Calculated properties

SiGe (F-43m) with In on 6.25% of the Ge sites (1.5×10²¹ cm⁻³), ordered alloy, periodic array of neutral dopants, at the undoped r2SCAN lattice, no spin-orbit coupling by HSE06 on r2SCAN geometries (remark: not checked against measurements) → number of free holes per dopant 1, calculated band gap of the undoped host 1.091 eV
InAs (F-43m) with a substitutional magnesium concentration of 1.1×10²¹ cm⁻³ (6.25% of the indium sublattice), periodic dopant array, charge state q = 0, cell fixed to the undoped r2SCAN+rVV10 lattice, no SOC by DFT (r2SCAN) (remark: not checked against measurements) → number of free holes per dopant 1
2H-MoS2 (P63/mmc) with As on 2.08% of the S sites (7.7×10²⁰ cm⁻³), bulk layered crystal, periodic array of neutral dopants, at the undoped r2SCAN+rVV10 lattice, no spin-orbit coupling by r2SCAN on r2SCAN+rVV10 geometries (remark: not checked against measurements) → number of free holes per dopant 1
bulk SiGe (F-43m) in which 3.12% of the germanium sites are occupied by aluminum (impurity density 7.3×10²⁰ cm⁻³), ordered alloy phase, periodic dopants in the neutral charge state, undoped r2SCAN lattice vectors, spin-orbit effects omitted by DFT (r2SCAN) (remark: not checked against measurements) → number of free holes per dopant 1
bulk GaAs (F-43m) in which 1.56% of the gallium sites are occupied by beryllium (impurity density 3.4×10²⁰ cm⁻³), without spin-orbit coupling, periodic arrangement of neutral dopant atoms, undoped bulk r2SCAN cell dimensions by TASK on r2SCAN geometries (remark: not checked against measurements) → number of free holes per dopant 1
bulk InAs (F-43m) in which 3.12% of the indium sites are occupied by cadmium (impurity density 5.6×10²⁰ cm⁻³), periodic dopant array, charge state q = 0, cell fixed to the undoped r2SCAN+rVV10 lattice, no SOC by HSE06 on r2SCAN geometries (remark: not checked against measurements) → number of free holes per dopant 1, calculated band gap of the undoped host 0.381 eV
crystalline germanium (Fd-3m) doped to 1.4×10²¹ cm⁻³ with substitutional aluminum (3.12 atomic percent), neutral dopants arranged periodically, fixed undoped r2SCAN cell, without spin-orbit interaction, Ec evaluated at L by DFT (r2SCAN) (remark: not checked against measurements) → number of free holes per dopant 1
2H-MoS2 (space group P63/mmc) with V replacing 4.17% of the Mo atoms (7.7×10²⁰ cm⁻³), layered bulk, periodic dopants (q = 0), undoped r2SCAN+rVV10 cell, w/o SOC by TASK on r2SCAN+rVV10 geometries (remark: not checked against measurements) → number of free holes per dopant 1
InP (F-43m) with a substitutional beryllium concentration of 1.2×10²¹ cm⁻³ (6.25% of the indium sublattice), periodic dopant array, charge state q = 0, cell fixed to the undoped r2SCAN+rVV10 lattice, no SOC by TASK on r2SCAN geometries (remark: not checked against measurements) → number of free holes per dopant 1
bulk InAs (F-43m) in which 1.56% of the indium sites are occupied by zinc (impurity density 2.8×10²⁰ cm⁻³), periodic dopant array, charge state q = 0, cell fixed to the undoped r2SCAN+rVV10 lattice, no SOC by DFT (r2SCAN) (remark: not checked against measurements) → number of free holes per dopant 1
2H-WSe2 (space group P63/mmc) with Nb replacing 4.17% of the W atoms (6.7×10²⁰ cm⁻³), layered bulk, periodic dopants (q = 0), undoped r2SCAN+rVV10 cell, w/o SOC by TASK on r2SCAN+rVV10 geometries (remark: not checked against measurements) → number of free holes per dopant 1
4H-SiC (P63mc) at a substitutional Al doping level of 7.6×10²⁰/cm³ (1.56% of Si lattice sites), ordered neutral h-site dopants, 4 C neighbors, undoped-host lattice (r2SCAN), site sym. 3m, w/o SOC by DFT (r2SCAN) (remark: not checked against measurements; another form is close in energy, and other methods may prefer it) → number of free holes per dopant 1
bulk SiGe (F-43m) in which 1.56% of the germanium sites are occupied by boron (impurity density 3.7×10²⁰ cm⁻³), ordered alloy phase, periodic dopants in the neutral charge state, undoped r2SCAN lattice vectors, spin-orbit effects omitted by DFT (r2SCAN) (remark: not checked against measurements) → number of free holes per dopant 1
bulk SiGe (F-43m) in which 0.926% of the germanium sites are occupied by boron (impurity density 2.2×10²⁰ cm⁻³), ordered alloy phase, periodic dopants in the neutral charge state, undoped r2SCAN lattice vectors, spin-orbit effects omitted by TASK on r2SCAN geometries (remark: not checked against measurements) → number of free holes per dopant 1
SiGe (F-43m) with Ga on 3.7% of the Si sites (8.7×10²⁰ cm⁻³), ordered alloy, periodic array of neutral dopants, at the undoped r2SCAN lattice, no spin-orbit coupling by DFT (r2SCAN) (remark: not checked against measurements) → number of free holes per dopant 1
2H-WS2 (space group P63/mmc) with Ta replacing 2% of the W atoms (3.7×10²⁰ cm⁻³), layered bulk, periodic dopants (q = 0), undoped r2SCAN+rVV10 cell, w/o SOC by r2SCAN on r2SCAN+rVV10 geometries (remark: not checked against measurements) → number of free holes per dopant 1
heavily Cd-doped GaN (P6₃mc) at a doping level of 9.2×10²⁰ cm⁻³ (2.08% of Ga replaced), without spin-orbit coupling, periodic arrangement of neutral dopant atoms, undoped bulk r2SCAN cell dimensions by DFT (r2SCAN) (remark: not checked against measurements) → number of free holes per dopant 1
bulk InP (F-43m) in which 1.56% of the indium sites are occupied by cadmium (impurity density 3.1×10²⁰ cm⁻³), periodic dopant array, charge state q = 0, cell fixed to the undoped r2SCAN+rVV10 lattice, no SOC by TASK on r2SCAN geometries (remark: not checked against measurements) → number of free holes per dopant 1
bulk SiGe (F-43m) in which 3.12% of the silicon sites are occupied by aluminum (impurity density 7.3×10²⁰ cm⁻³), ordered alloy phase, periodic dopants in the neutral charge state, undoped r2SCAN lattice vectors, spin-orbit effects omitted by LAK on r2SCAN geometries (remark: not checked against measurements) → number of free holes per dopant 1
4H-SiC (P63mc) with B on 2.08% of the C sites (1.0×10²¹ cm⁻³), periodic array of neutral dopants, site beside 4 Si (quasi-cubic), at the undoped r2SCAN lattice, site symmetry 3m, no spin-orbit coupling by DFT (r2SCAN) (remark: not checked against measurements; another form is close in energy, and other methods may prefer it; one dopant per cell can't show mixed charge states) → number of free holes per dopant 1
bulk SiGe (F-43m) in which 0.926% of the silicon sites are occupied by boron (impurity density 2.2×10²⁰ cm⁻³), ordered alloy phase, periodic dopants in the neutral charge state, undoped r2SCAN lattice vectors, spin-orbit effects omitted by TASK on r2SCAN geometries (remark: not checked against measurements) → number of free holes per dopant 1
4H-SiC (P63mc) with B on 2.08% of the Si sites (1.0×10²¹ cm⁻³), periodic array of neutral dopants, site beside 4 C (hexagonal), at the undoped r2SCAN lattice, site symmetry 3m, no spin-orbit coupling by TASK on r2SCAN geometries (remark: not checked against measurements; another form is close in energy, and other methods may prefer it) → number of free holes per dopant 1
2H-MoSe2:V (P63/mmc, 12.5% Mo-site substitution, [V] = 2.0×10²¹ cm⁻³), layered bulk, periodic dopants (q = 0), undoped r2SCAN+rVV10 cell, w/o SOC by LAK on r2SCAN+rVV10 geometries (remark: not checked against measurements; one dopant per cell can't show mixed charge states) → number of free holes per dopant 1
1.3×10²¹ cm⁻³ Al-doped SiC (polytype 4H, P63mc, Si-site dopant fraction 2.78%), ordered neutral h-site dopants, 4 C neighbors, undoped-host lattice (r2SCAN), site sym. 3m, w/o SOC by DFT (r2SCAN) (remark: not checked against measurements; another form is close in energy, and other methods may prefer it) → number of free holes per dopant 1